First-principles data

According to DFT-HSE06, LiSn$_{2}$N$_{3}$ (Cmc2$_{1}$, no. 36) has a theoretical least direct gap of 1.99 eV.
At the DFT-HSE06 level, CsGaH$_{2}$ (Pnma, no. 62) shows a theoretical least direct gap of 1.96 eV.
According to DFT-HSE06, Li$_{2}$ZnF$_{4}$ (P4$_{1}$22, no. 91) has a theoretical least direct gap of 7.74 eV.
According to DFT-HSE06, La$_{2}$GeI$_{2}$ (R$\bar{3}$m, no. 166) has a theoretical least direct gap of 0.72 eV.